First-principles data

PBEsol + non-self-consistent spin-orbit coupling on rescaled r2SCAN geometries gives an unsupported (100) film with a thickness of 0.43 nm, made of Mo$_2$N [I4$_1$/amd] (2-atomic-layer film with current flowing along [001] at 300 K) (remark: not checked against measurements) a width-normalized ballistic conductance at ΔE$_F$ = -0.2 eV of 3.81 G₀/nm, a width-normalized ballistic conductance at ΔE$_F$ = -0.1 eV of 4.52 G₀/nm, a width-normalized ballistic conductance at ΔE$_F$ = +0.1 eV of 4.75 G₀/nm and a width-normalized ballistic conductance at ΔE$_F$ = +0.2 eV of 4.61 G₀/nm.
PBEsol + non-self-consistent spin-orbit coupling on rescaled r2SCAN geometries predicts that an unsupported (111) film with a thickness of 3.03 nm, made of AlIr [Pm$\bar{3}$m] (35 atomic planes, both outermost planes Al, [10$\bar{1}$] transport at 300 K) (remark: not checked against measurements) has a width-normalized ballistic conductance at ΔE$_F$ = -0.2 eV of 12.1 G₀/nm, a width-normalized ballistic conductance at ΔE$_F$ = -0.1 eV of 11.9 G₀/nm, a width-normalized ballistic conductance at ΔE$_F$ = +0.1 eV of 11.3 G₀/nm and a width-normalized ballistic conductance at ΔE$_F$ = +0.2 eV of 11.9 G₀/nm.
RPBE on rescaled r2SCAN geometries predicts that an unsupported (100) film with a thickness of 1.71 nm, made of AlPt [P2$_1$3] (14 atomic planes, Al/Pt-terminated top and bottom, each cut 0.92 Å above the next Al/Pt plane, 300 K, J ∥ higher-σ in-plane <100> axis) (remark: not checked against measurements) has a width-normalized ballistic conductance at ΔE$_F$ = -0.2 eV of 5.87 G₀/nm, a width-normalized ballistic conductance at ΔE$_F$ = -0.1 eV of 4.82 G₀/nm, a width-normalized ballistic conductance at ΔE$_F$ = +0.1 eV of 5.87 G₀/nm and a width-normalized ballistic conductance at ΔE$_F$ = +0.2 eV of 6.46 G₀/nm.
RPBE on rescaled r2SCAN geometries predicts that an unsupported (001) film with a thickness of 0.59 nm, made of NbAs [I4$_1$md] (thickness: 4 atomic layers, termination: asymmetric (Nb on top), top-side adsorbate: ordered F at 8.3 atoms/nm², temperature: 300 K, transport axis: in-plane <100> with the higher conductance) (remark: not checked against measurements; functionals differ widely on its moments) has a width-normalized ballistic conductance at ΔE$_F$ = -0.2 eV of 6.05 G₀/nm, a width-normalized ballistic conductance at ΔE$_F$ = -0.1 eV of 5.98 G₀/nm, a width-normalized ballistic conductance at ΔE$_F$ = +0.1 eV of 5.13 G₀/nm and a width-normalized ballistic conductance at ΔE$_F$ = +0.2 eV of 3.51 G₀/nm.
PBEsol on rescaled r2SCAN geometries gives an unsupported (110) film with a thickness of 3.04 nm, made of AlNi [Pm$\bar{3}$m] (slab of 15 atomic layers, ordered F adlayer (8.6 atoms/nm²) on the top surface, 300 K, transport along [001]) (remark: not checked against measurements) a ballistic conductance per unit width of 33.6 G₀/nm, a ballistic conductance per unit cross-sectional area of 0.857 ×10¹⁵ S/m², a ballistic conductance per unit area relative to bulk of 0.862, a conductivity normalised by its bulk value at the same constant τ of 0.697 and a fraction of the adsorbate-free film's ballistic conductance along the same lattice direction of 0.896.
PBEsol + non-self-consistent spin-orbit coupling on rescaled r2SCAN geometries predicts that a free-standing 1.78 nm thick (111) film of Ir [Fm-3m] (8 atomic layers, with 7.8 F atoms/nm² adsorbed in an ordered layer on the top face, 300 K, current along [10-1]) (remark: not checked against measurements) has a width-normalized ballistic conductance at ΔE$_F$ = -0.2 eV of 31.6 G₀/nm, a width-normalized ballistic conductance at ΔE$_F$ = -0.1 eV of 31.0 G₀/nm, a width-normalized ballistic conductance at ΔE$_F$ = +0.1 eV of 30.1 G₀/nm and a width-normalized ballistic conductance at ΔE$_F$ = +0.2 eV of 28.9 G₀/nm.
DFT-r2SCAN gives an unsupported (110) film with a thickness of 0.45 nm, made of MoSi$_2$ [I4/mmm] (2-atomic-layer film with current flowing along [1$\bar{1}$0] at 300 K) (remark: not checked against measurements) a width-normalized ballistic conductance at ΔE$_F$ = -0.2 eV of 4.55 G₀/nm, a width-normalized ballistic conductance at ΔE$_F$ = -0.1 eV of 4.31 G₀/nm, a width-normalized ballistic conductance at ΔE$_F$ = +0.1 eV of 3.75 G₀/nm and a width-normalized ballistic conductance at ΔE$_F$ = +0.2 eV of 3.48 G₀/nm.
RPBE on rescaled r2SCAN geometries predicts that a free-standing 0.95 nm thick (111) film of Ag [Fm-3m] (4 atomic layers, 300 K, current along [10-1]) (remark: not checked against measurements) has a width-normalized ballistic conductance at ΔE$_F$ = -0.2 eV of 10.8 G₀/nm, a width-normalized ballistic conductance at ΔE$_F$ = -0.1 eV of 10.9 G₀/nm, a width-normalized ballistic conductance at ΔE$_F$ = +0.1 eV of 11.3 G₀/nm and a width-normalized ballistic conductance at ΔE$_F$ = +0.2 eV of 11.4 G₀/nm.
RPBE on rescaled r2SCAN geometries predicts that an unsupported (111) film with a thickness of 0.62 nm, made of Cu [Fm$\bar{3}$m] (slab of 3 atomic layers, ordered N adlayer (9 atoms/nm²) on the top surface, 300 K, transport along [10$\bar{1}$]) (remark: not checked against measurements) has a ballistic conductance per unit width of 5.30 G₀/nm, a ballistic conductance per unit cross-sectional area of 0.645 ×10¹⁵ S/m², a ballistic conductance per unit area relative to bulk of 0.577, a conductivity normalised by its bulk value at the same constant τ of 0.301 and a fraction of the adsorbate-free film's ballistic conductance along the same lattice direction of 0.532.
RPBE on rescaled PBEsol geometries predicts that an unsupported (100) film with a thickness of 1.84 nm, made of AlCo [Pm$\bar{3}$m] (13 atomic planes, both outermost planes Al, [011] transport at 300 K) (remark: not checked against measurements) has a width-normalized ballistic conductance at ΔE$_F$ = -0.2 eV of 11.7 G₀/nm, a width-normalized ballistic conductance at ΔE$_F$ = -0.1 eV of 11.4 G₀/nm, a width-normalized ballistic conductance at ΔE$_F$ = +0.1 eV of 14.1 G₀/nm and a width-normalized ballistic conductance at ΔE$_F$ = +0.2 eV of 18.3 G₀/nm.
DFT-r2SCAN gives an unsupported (001) film with a thickness of 0.64 nm, made of TiSi$_2$ [Fddd] (lattice parameters ordered a < b < c, thickness 3 atomic layers, top face covered with an ordered layer of adsorbed chlorine at 5.1 atoms/nm², [100] transport at 300 K) (remark: not checked against measurements) a width-normalized ballistic conductance at ΔE$_F$ = -0.2 eV of 3.01 G₀/nm, a width-normalized ballistic conductance at ΔE$_F$ = -0.1 eV of 3.81 G₀/nm, a width-normalized ballistic conductance at ΔE$_F$ = +0.1 eV of 4.89 G₀/nm and a width-normalized ballistic conductance at ΔE$_F$ = +0.2 eV of 5.23 G₀/nm.
DFT-r2SCAN gives an unsupported (100) film with a thickness of 1.14 nm, made of Rh [Fm$\bar{3}$m] (slab of 6 atomic layers, ordered O adlayer (6.9 atoms/nm²) on the top surface, 300 K, transport along [011]) (remark: not checked against measurements) a ballistic conductance per unit width of 18.9 G₀/nm, a ballistic conductance per unit cross-sectional area of 1.28 ×10¹⁵ S/m², a ballistic conductance per unit area relative to bulk of 0.555, a conductivity normalised by its bulk value at the same constant τ of 0.353 and a fraction of the adsorbate-free film's ballistic conductance along the same lattice direction of 0.696.
PBEsol + non-self-consistent spin-orbit coupling on rescaled r2SCAN geometries predicts that an unsupported (0001) film with a thickness of 0.65 nm, made of Os [P6$_3$/mmc] (3-atomic-layer film with current flowing along [11$\bar{2}$0] at 300 K) (remark: not checked against measurements) has a ballistic conductance per unit width of 12.0 G₀/nm, a ballistic conductance per unit cross-sectional area of 1.44 ×10¹⁵ S/m², a ballistic conductance per unit area relative to bulk of 1.28 and a conductivity normalised by its bulk value at the same constant τ of 1.10.
DFT-r2SCAN gives an unsupported (0001) film with a thickness of 1.49 nm, made of Ru [P6$_3$/mmc] (7-atomic-layer film with current flowing along [11$\bar{2}$0] at 300 K) (remark: not checked against measurements) a ballistic conductance per unit width of 30.3 G₀/nm, a ballistic conductance per unit cross-sectional area of 1.57 ×10¹⁵ S/m², a ballistic conductance per unit area relative to bulk of 1.08 and a conductivity normalised by its bulk value at the same constant τ of 0.907.
RPBE on rescaled r2SCAN geometries predicts that an unsupported (100) film with a thickness of 0.63 nm, made of Mo [Im$\bar{3}$m] (4-atomic-layer film with current flowing along [001] at 300 K) (remark: not checked against measurements; functionals differ widely on its moments) has a width-normalized ballistic conductance at ΔE$_F$ = -0.2 eV of 11.1 G₀/nm, a width-normalized ballistic conductance at ΔE$_F$ = -0.1 eV of 12.2 G₀/nm, a width-normalized ballistic conductance at ΔE$_F$ = +0.1 eV of 8.57 G₀/nm and a width-normalized ballistic conductance at ΔE$_F$ = +0.2 eV of 8.00 G₀/nm.
RPBE on rescaled r2SCAN geometries predicts that an unsupported (110) film with a thickness of 0.72 nm, made of ScAl$_3$ [Pm$\bar{3}$m] (5 atomic planes, both outermost planes Al, [001] transport at 300 K) (remark: not checked against measurements) has a ballistic conductance per unit width of 7.31 G₀/nm, a ballistic conductance per unit cross-sectional area of 0.775 ×10¹⁵ S/m², a ballistic conductance per unit area relative to bulk of 1.35 and a conductivity normalised by its bulk value at the same constant τ of 1.00.
PBEsol on rescaled r2SCAN geometries predicts that a free-standing 1.94 nm thick (100) film of RhAl [Pm-3m] (13 atomic layers, both faces Al-terminated, 300 K, current along [011]) (remark: not checked against measurements) has a ballistic conductance per unit width of 14.8 G₀/nm, a ballistic conductance per unit cross-sectional area of 0.592 ×10¹⁵ S/m², a ballistic conductance per unit area relative to bulk of 1.40, a conductivity normalised by its bulk value at the same constant τ of 0.979 and a ratio of majority-spin to total ballistic conductance of 58 %.
PBEsol + non-self-consistent spin-orbit coupling on rescaled r2SCAN geometries gives an unsupported (100) film with a thickness of 2.98 nm, made of Ta [Im$\bar{3}$m] (18-atomic-layer film with current flowing along [001] at 300 K) (remark: not checked against measurements) a ballistic conductance per unit width of 53.1 G₀/nm, a ballistic conductance per unit cross-sectional area of 1.39 ×10¹⁵ S/m², a ballistic conductance per unit area relative to bulk of 0.747 and a conductivity normalised by its bulk value at the same constant τ of 0.633.
RPBE on rescaled r2SCAN geometries gives a free-standing 1.11 nm thick (0001) film of MoP [P-6m2] (7 atomic layers, both faces Mo-terminated, with 5.5 F atoms/nm² adsorbed in an ordered layer on the top face, 300 K, current along [11-20]) (remark: not checked against measurements; functionals differ widely on its moments) a width-normalized ballistic conductance at ΔE$_F$ = -0.2 eV of 9.04 G₀/nm, a width-normalized ballistic conductance at ΔE$_F$ = -0.1 eV of 8.61 G₀/nm, a width-normalized ballistic conductance at ΔE$_F$ = +0.1 eV of 7.18 G₀/nm and a width-normalized ballistic conductance at ΔE$_F$ = +0.2 eV of 6.96 G₀/nm.
RPBE on rescaled r2SCAN geometries gives a free-standing 0.9 nm thick (010) film of PtSi [Pnma] (5 atomic layers, 300 K, current along [001]) (remark: not checked against measurements) a width-normalized ballistic conductance at ΔE$_F$ = -0.2 eV of 3.71 G₀/nm, a width-normalized ballistic conductance at ΔE$_F$ = -0.1 eV of 3.25 G₀/nm, a width-normalized ballistic conductance at ΔE$_F$ = +0.1 eV of 2.99 G₀/nm and a width-normalized ballistic conductance at ΔE$_F$ = +0.2 eV of 3.79 G₀/nm.
DFT-PBEsol gives an unsupported (111) film with a thickness of 0.8 nm, made of Co [Fm$\bar{3}$m] (4-atomic-layer film with current flowing along [1$\bar{2}$1] at 300 K) (remark: not checked against measurements; a lower magnetic state may have been missed) a width-normalized ballistic conductance at ΔE$_F$ = -0.2 eV of 12.4 G₀/nm, a width-normalized ballistic conductance at ΔE$_F$ = -0.1 eV of 12.0 G₀/nm, a width-normalized ballistic conductance at ΔE$_F$ = +0.1 eV of 13.7 G₀/nm and a width-normalized ballistic conductance at ΔE$_F$ = +0.2 eV of 15.1 G₀/nm.
RPBE on rescaled r2SCAN geometries predicts that an unsupported (100) film with a thickness of 0.5 nm, made of Nb [Im$\bar{3}$m] (3-atomic-layer film with current flowing along [001] at 300 K) (remark: not checked against measurements) has a ballistic conductance per unit width of 7.09 G₀/nm, a ballistic conductance per unit cross-sectional area of 1.10 ×10¹⁵ S/m², a ballistic conductance per unit area relative to bulk of 0.579 and a conductivity normalised by its bulk value at the same constant τ of 0.566.
RPBE on rescaled r2SCAN geometries predicts that a free-standing 0.54 nm thick (010) film of TiSi [Pnma] (3 atomic layers, 300 K, current along [100]) (remark: not checked against measurements) has a width-normalized ballistic conductance at ΔE$_F$ = -0.2 eV of 2.93 G₀/nm, a width-normalized ballistic conductance at ΔE$_F$ = -0.1 eV of 1.74 G₀/nm, a width-normalized ballistic conductance at ΔE$_F$ = +0.1 eV of 1.88 G₀/nm and a width-normalized ballistic conductance at ΔE$_F$ = +0.2 eV of 2.37 G₀/nm.
PBEsol on rescaled r2SCAN geometries gives a free-standing 0.42 nm thick (100) film of TiN [Fm-3m] (2 atomic layers, 300 K, current along [001]) (remark: not checked against measurements) a width-normalized ballistic conductance at ΔE$_F$ = -0.2 eV of 6.45 G₀/nm, a width-normalized ballistic conductance at ΔE$_F$ = -0.1 eV of 6.13 G₀/nm, a width-normalized ballistic conductance at ΔE$_F$ = +0.1 eV of 8.23 G₀/nm and a width-normalized ballistic conductance at ΔE$_F$ = +0.2 eV of 9.22 G₀/nm.